Computed values

layered hexagonal (held flat) AlN with Ga on 16.7% of the cation sites and Y on 16.7% of the cation sites, stress-free, one quasi-random Al32Ga8Y8N48 cell by r2SCAN+rVV10 (remark: not checked against measurements) -> relative energy (wurtzite phase = 0) 261.8 meV per formula unit
Zn-W co-doped h-BN-like AlN (12.5% Zn, 4.17% W of cation sites), constrained to be planar, stress-free, one quasi-random Al40Zn6W2N48 cell by HSE06 on r2SCAN+rVV10 geometries (remark: not checked against measurements) -> relative energy (wurtzite phase = 0) 188.0 meV per formula unit